At the PET-MAD-S 1.6 (machine-learned potential) level, CsGaF4 (I-4m2) shows a second-order elastic constant C44 of 10.99 GPa. At the PBEsol level, chalcopyrite cadmium tin diphosphide (with the lattice vectors of CdSnAs₂) (remark: doubtful) shows a second-order elastic constant C44 of 34.77 GPa, a Poisson's ratio (Hill) of 0.202, a v_L (polycrystal) of 4.125 km s⁻¹, a polycrystalline shear wave velocity of 2.522 km s⁻¹ and a Θ_D (elastic) of 273.0 K. As measured, unstrained CdSnP2 (chalcopyrite, I-42d) has a Debye temperature of 264 K.